DFT results

We ran DFT-HSE06 on RaTe3O9 (P2_1/m) and found that its computed VBM–CBM gap is 3.2 eV.
When hafnium tungsten oxide (Hf5W3O19) (P-1) is calculated with DFT-r2SCAN, the enthalpy of formation is -3.1 eV/atom.
We ran r2SCAN+rVV10 on nickel scandium telluride (Ni2ScTe4) (P-3m1) (remark: the magnetic order is undecided) and found that its magnetic moment per atom is 0.2 μB per atom.
We ran RPBE on a Sc2CO(100) slab (I4_1/amd) (remark: on (100), N next to Sc, H to C and Sc) and found that its Ea(NH3(g) dissociative adsorption, RPBE) is 0.14 eV, its activation barrier Ea for NH3(ads) dissociation calculated with the RPBE functional is 0.60 eV and its NH3 dissociation TS energy (RPBE) is 0.14 eV.
When Y2Si3O3N4 melilite is calculated with an estimate of Ce³⁺'s light (r2SCAN+U ΔSCF and a learned potential's force constants, scaled to measurement), the estimated Eem (Ce³⁺, 5d→4f) is 2.60 eV.
When SmAcO2I2 (Pmma) is calculated with DFT-r2SCAN (remark: 4f levels left out), the computed Eg^dir is 4.23 eV.
We ran r2SCAN+rVV10 on a Sc5Se6S2(111) slab (P4_332) and found that its surface energy γ is 0.7 J/m2.
We ran r2SCAN+rVV10, for its lowest face on bismuth magnesium oxide (Bi2MgO4) (P2_1/c) and found that its specific surface energy is 0.59 J/m2 and its ionization potential of the surface is 6.36 eV.
We ran r2SCAN+rVV10 on ordered Cs0.5Rb0.5SnI3 (Pmc2_1) and found that its bulk modulus K is 15 GPa.
We ran revTPSS on intermetallic Mn2IrAg (P4/mmm) and found that its maximum magnetic moment on an individual atom is 3.45 μ_B, its spontaneous magnetization is 0.00 T, its modulus of the electron spin polarization P(EF) is 0.00 % and its min(E_non-FM) − EFM is -397 meV per magnetic atom.
We ran DFT-r2SCAN on sodium molybdenum oxide (Na4MoO5) (P-1) and found that its magnetic moment per atom is 0.0 μB per atom.
We ran DFT-r2SCAN on CaIrO3 (P21/c) (no spin) and found that its enthalpy of formation is -1.8 eV/atom.
We ran DFT-r2SCAN on a neutral vacancy on the copper sublattice (v_Cu) in copper vanadium sulfide (CuVS3) (Pmn2_1) (Cu-rich limit) and found that its defect formation energy is 1.6 eV.
When MgNiAl6V8O32 (R3) is calculated with r2SCAN+rVV10, the shear modulus G is 33 GPa and the elastic modulus is 81 GPa.
When IrTaO4 (I41md) is calculated with DFT-r2SCAN, the shear modulus G is 87 GPa and the elastic modulus is 236 GPa.
We ran r2SCAN+rVV10 on Ni22Ge7S4 (Amm2) (remark: the magnetic order is undecided) and found that its maximum magnetic moment on an individual atom is 0.26 μ_B, its spontaneous magnetization is 0.01 T, its modulus of the electron spin polarization P(EF) is 12 % and its min(E_non-FM) − EFM is 0.0 meV per magnetic atom.
When the (103) surface of La2MnO4 (I4/mmm) is calculated with DFT-r2SCAN (remark: perhaps lowered by a distortion), the surface energy γ is 0.7 J/m2.
When YV31C32 (Pm-3m) is calculated with DFT-r2SCAN, the maximum magnetic moment on an individual atom is 0.32 μ_B, the spontaneous magnetization is 0.01 T and the modulus of the electron spin polarization P(EF) is 2 %.
We ran r2SCAN+rVV10 on a neutral vacancy on the zinc sublattice (V_Zn) in zinc beryllium selenide (Zn4Be16Se19) (I-4) and found that its change in net magnetic moment per vacancy is 1.91 μ_B.
We ran DFT-HSE06 on LaSiO2N (C2/c) and found that its computed VBM–CBM gap is 5.3 eV.
When chromium tantalum sulfide (CrTa5S4) (Aem2) is calculated with DFT-r2SCAN, the bulk modulus K is 120 GPa.
When L12 ZrRh3 (Pm-3m) is calculated with DFT-r2SCAN, the magnetic moment per atom is 0.0 μB per atom.
We ran DFT-r2SCAN on samarium rhenium oxide (Sm6ReO12) (R-3) and found that its calculated density is 7.72 g/cc and its formation energy with respect to competing phases is 4 meV/atom.
When zinc-blende ZnO is calculated with DFT-r2SCAN, the shear modulus G is 41 GPa and the elastic modulus is 113 GPa. In the lab, ZnO (P63mc) shows a Young's modulus of 123 GPa (298 K, isotropic average from single-crystal elastic constants). In the lab, ZnO (zincite, P63mc) shows a shear modulus of 44.2 GPa (polycrystal, 298 K, 99% dense, ultrasonic interferometry).